Simulation summary

GW (G₀W₀@r2SCAN) gives monoclinic MgRh2O4 (space group P2/m, monoclinic) a calculated band gap of 2.02 eV.